{"compound": "clean RuAl(110)", "system": "surface Ru atom (bonded to H, 6 Al and 4 Ru, and to C and Pt of the adsorbate; 0.2 Å above the adsorbate-free surface's top heavy atom) beside intact adsorbed Pt(MeCp)Me3, surface coverage 1.00 nm⁻²", "method": "r2SCAN ΔSCF on r2SCAN+rVV10 geometries", "remark": "its lab check passed, but had no case like this; partly dissociated, with a bond stretched by over 18%; its calibration, in a metal, may not carry over; at best metastable, as a reacted form is lower", "binding energy Eb of the ruthenium 3d5/2 level with respect to the Fermi energy after calibration to one experimental line [eV]": 279.12}
{"compound": "gas-phase reaction CH3C(CH3)C(CH3)CH3 → CH3C(CH2)C(CH3)CH3 + H", "method": "optB88-vdW//PBE0-D3(BJ)", "remark": "not checked against measurements", "enthalpy change for the reaction at 298 K [kJ mol⁻¹]": 344.7}
{"compound": "yttrium and tantalum co-doped tetragonal-phase Hf0.5Zr0.5O2 (P42/nmc), at 6.25% and 6.25% of cation sites, respectively", "system": "fully relaxed, single Hf14Zr14Y2Ta2O64 SQS", "method": "r2SCAN+rVV10", "remark": "this method missed its lab check", "energy referenced to the polar Pca21 structure [meV per formula unit]": 37.5}
{"compound": "low-density non-crystalline InGaZnO4 (mass density 4.75 g/cm³)", "system": "Zn atom (bonded to 4 O; 3.17 Å from the defect) at an O vacancy (charge +2; the missing O was bonded to 1 In and 3 Zn; nearest metals In at 2.0 Å, Zn at 2.0 Å, Zn at 2.3 Å, Zn at 3.1 Å and Zn at 3.2 Å)", "method": "HSE06 on r2SCAN geometries", "remark": "such values missed their lab check; a learned potential made the glass", "⁶⁷Zn C_Q [MHz]": 35.8}
{"compound": "fluorinated rutile SnO2(110) (9.3 F/nm²)", "system": "ligand transfer F* + AlCl(CH3)2 → CH3* + AlFCl(CH3), which hands CH3 to a top Sn atom (originally bonded to 5 O and 1 F), 1.29 nm² surface cell", "method": "r2SCAN+rVV10", "remark": "this method missed its lab check on barriers; a barrierless path may exist; a higher saddle may lie on the way; a lower path may exist; its electronic state is in doubt; much of the barrier may be the way back from a partly reacted state; other bonds change too; sensitive to the slab's thickness; the path was followed in a higher electronic state", "transition-state energy relative to the initial state of the path [eV]": 1.96}
{"compound": "HCN(ads) → CH(ads) + N(ads) on HfN(100) (Hf/N termination)", "method": "rev-vdW-DF2", "remark": "not checked against measurements; the program warned about an electronic state", "ΔrE for separately adsorbed species [eV]": 1.92}
{"compound": "Mo(O)H⁻ formation by electron attachment to gas-phase MoO2H with loss of a neutral oxygen atom", "method": "CCSD(T)//ωB97X-D3(BJ)", "remark": "not checked against measurements; some of this molecule's thresholds have a large triples correction; a ground state's spin is unsure", "thermochemical reaction threshold ΔE(0 K) [eV]": 5.38}
{"compound": "polar o-phase (Pca21) Hf0.5Zr0.5O2 (111) film with 5 layers of metal ions and vacuum on both sides", "system": "polar axis c, Hf and Zr in alternate planes, at -3% biaxial strain, bare, faces named by its polarization as cut", "method": "r2SCAN+rVV10", "remark": "not checked against measurements; the film left that phase as it relaxed, and what it became depends on the search", "(E_slab − N·E_bulk)/(2A), with E_bulk at the same strain as the slab [J m⁻²]": 1.346, "E − E_bulk(monoclinic P21/c, unstrained) [meV per cation]": 479.9, "vacuum-level shift on going from the negatively to the positively polarised face [eV]": 0.37}
{"compound": "Si32C16O48H32 supercell representing OSG (SiCOH) with one CH2 bridge per three oxygen bridges", "system": "reaction Si-O + NH3 → Si-NH2 + H-O of one molecule with one Si-O bond, at one 1.62 Å bond picked for a low product, with the attacked Si bonded to 4 O, and the leaving O to 2 Si at an angle of 131° to the bond, at the transition state", "method": "r2SCAN+rVV10", "remark": "the glass is a bond-switching model", "net Bader charge of the silicon atom under attack [e]": 3.25, "AIM charge on the departing oxygen atom [e]": -1.54, "Bader charge on the N atom of the molecule [e]": -1.53, "Bader charge on the transferred H atom [e]": 0.65}
{"compound": "SiO2(101) (α-cristobalite, 4.9 single silanols/nm²)", "system": "band of the Si-O stretch of OH bonded to Si (mixed with the motion of the slab's own bonds; the lower in wavenumber of 2 such; one mode per cell) at the reacting site after the step O-H* + SiPh(OMe)3 → O-SiPh(OMe)2* + MeOH, cell area 1.6 nm²", "method": "rev-vdW-DF2", "remark": "the product may have lower forms", "⟨d⟩ of the stretching bonds [Å]": 1.631}
{"compound": "In-Ga-Zn oxide (amorphous, 1:1:2 metal atomic ratio)", "system": "nearest metal to an H on metal at an O vacancy holding two H (charge 0)", "method": "r2SCAN ΔSCF", "remark": "not checked against measurements; a learned potential made the glass; some sites include a lasting rearrangement of the glass", "mean In 3d core-level binding-energy shift over 5 In sites (relative to the In mean in the defect-free film) [eV]": 0.27, "minimum In 3d core-level binding-energy shift over 5 In sites (relative to the In mean in the defect-free film) [eV]": 0.12, "highest In 3d core-level shift among 5 In sites, relative to the mean In 3d binding energy of the defect-free film [eV]": 0.59, "In 3d binding energy shift scatter (1σ, 5 sites where the selected atom is In) [eV]": 0.19, "mean Zn 2p core-level binding-energy shift over 4 Zn sites (relative to the Zn mean in the defect-free film) [eV]": 0.02, "minimum Zn 2p core-level binding-energy shift over 4 Zn sites (relative to the Zn mean in the defect-free film) [eV]": -0.56}
{"compound": "C2H5(ads) → C2H4(ads) + H(ads) on the Mo(111) surface", "method": "r2SCAN+rVV10//rev-vdW-DF2", "remark": "the same calculation in rev-vdW-DF2 missed its lab check", "transition-state energy relative to the adsorbed reactant [eV]": 0.51}